Calculated properties

We ran DFT (PBE) on cubic ordered Si0.75Ge0.25C in No. 215 and found that its theoretical widest DOS gap near the Fermi level E_F is 1.630 eV and its theoretical occupied-unoccupied gap is 1.630 eV.
We ran SevenNet-l3i5 (machine-learned potential) on GaAlNAs in Pmc21 (remark: doubtful: it relaxed to a cell whose proportions differ from the given one's by over 8%) and found that its G_VRH is 31.71 GPa, its VRH-averaged elastic modulus E is 84.59 GPa, its Poisson's ratio (Voigt–Reuss–Hill average) is 0.334 and its empirical-model Hv is 4.788 GPa.
We ran DFT (PBEsol) on monoclinic GaAlInB5N8 in No. 6 and found that its ε(0) is 11.2.
When magnesium replacing lithium in orthorhombic ordered Na0.5Li0.5C in No. 44 (1 in 8) is calculated with PET-OMat-S (machine-learned potential), the substitution energy E_sub is 0.18 eV.
When the (001) surface plane of orthorhombic Mo2Fe in No. 69 (19.3 Å film) is calculated with PW91 (remark: doubtful: it includes the strain energy of another functional's geometry), the E_surf is 3.01 J m⁻².
We ran DFT (PBE) on monoclinic Mg8ZnCdO10 in No. 10 and found that its volumetric mass density is 4.388 g/cm3, its average nearest-neighbor distance is 2.131 Å, its lattice parameter along the a axis is 5.284 Å, its b lattice parameter is 3.045 Å, its lattice parameter c is 12.65 Å and its conventional-cell β is 98.16 deg.
In experiments on Al2O3 (amorphous), the electron affinity is 3 eV. We ran DFT (PBEsol) on the (100) surface plane of θ-Al2O3 (11.5 Å film) and found that its CBM depth below vacuum is 2.60 eV.
We ran PET-OMAD-S (machine-learned potential) on ScIn3N4 in Pm-3m and found that its G_VRH is 107.9 GPa, its VRH-averaged elastic modulus E is 270.5 GPa, its energy of mixing ΔE_mix (reference states: InN and ScN, both in space group Fm-3m) is 56.27 meV/atom, its Poisson's ratio (Voigt–Reuss–Hill average) is 0.254, its polycrystalline longitudinal sound velocity is 6.586 km/s and its v_t (polycrystal) is 3.784 km/s.
We ran DFT (LDA) on the (111) surface of L12 Ni3Fe in Pm-3m (8.2 Å film) (remark: doubtful: it includes the strain energy of another functional's geometry) and found that its E_surf is 2.56 J m⁻².
We ran PET-MAD-S 1.6 (machine-learned potential) on orthorhombic Li3AgPd2H4 in No. 38 and found that its v_t (polycrystal) is 2.116 km/s and its Debye temperature derived from elastic moduli is 323.6 K.
We ran PBE+D3 on the (010) surface plane of orthorhombic Ca2PbO4 in No. 55 (19.8 Å film) and found that its CBM depth below vacuum is 3.41 eV.
We ran PET-MAD-S 1.6 (machine-learned potential) on tetragonal Ta3Ga2 in No. 127 and found that its mean atomic volume is 16.5 A^3/atom.
When an atomically thin sheet of monoclinic WMoSeTe3 in No. 12 (1 layer) is calculated with GLLB-SC, the theoretical band gap is 1.73 eV.
When monoclinic Ge3Si3P4As2 in No. 8 is calculated with SevenNet-0+D3(BJ) (machine-learned potential) (remark: without LO-TO splitting), the highest optical phonon frequency at Γ is 454 cm^-1.
When a film with its surfaces parallel to the (0001) planes of Ru2Ir (about 13 Å thick ({111} on the underlying cubic axes), with Co for the outermost Ru) is calculated with PW91, the D(E) averaged from about 0.2 eV below to about 0.2 eV above E_F is 1.267 states/eV per atom, the spin polarization around the Fermi energy is -34.45 % and the maximum local spin moment is 1.771 Bohr magnetons.
We ran DFT (PBE) on B substituting for C (site 1 of 2) in SiC in P63mc (under +4.5% of biaxial strain in the (0001) plane, 6.25% B) and found that its lattice parameter along the a axis is 3.233 Å, its lattice parameter c is 10.12 Å, its mean dopant–neighbour distance over the 4 closest atoms is 1.994 Å and its volume change per atom is 0.660 %.